DFT results

| Compound | Case | Method | Remark | Result |
|---|---|---|---|---|
| (101) surface of α-cristobalite SiO2 with 4.9 Q³ silanols per nm² | reaction Sn-O-H* + ZrCl4 → Sn-O-ZrCl3* + HCl (next cycle's ligand exchange; following O-H* + SnCl4 → O-SnCl3* + HCl and then O-SnCl3* + H2O → O-SnCl2(OH)* + HCl and then O-SnCl2(OH)* + H2O → O-SnCl(OH)2* + HCl and then O-SnCl(OH)2* + H2O → O-Sn(OH)3* + HCl; the grafted Sn is bonded to one O and one OH of the surface), in-plane supercell area of 1.63 nm² | RPBE//r2SCAN+rVV10 | not checked against measurements; the starting surface has a lower form | reaction energy (from the separated reactants to the separated products) 0.36 eV; reaction energy (from the separated reactants to the separated products, at the best site found) 0.16 eV; reaction energy (from the separated reactants to the adsorbed products, before desorption) 0.50 eV; desorption energy of the gaseous product -0.14 eV |
| an extra Pd atom in amorphous MoN | relaxed from the largest voids, mean over sites | r²SCAN | not checked against measurements; a learned potential made the glass; an estimate, as the glass settled further at some sites; the glass settled further at some sites | solution energy (against bulk Pd) 0.94 eV |